Ti₂RuPd in Fm-3m, cubic
functional: r²SCAN+rVV10
enthalpy of formation: -0.6 eV atom⁻¹

ordered MgPtGe₀.₅Si₀.₅ in P2₁/m, monoclinic
functional: LDA
net magnetic moment μ: 0.0 μ_B/atom

HfPSe in P4/nmm, (100) surface
functional: r2SCAN
workfunction: 4.6 eV

NiSi₂ in Fm-3m, cubic
functional: PBE
net magnetic moment μ: 0.0 μ_B/atom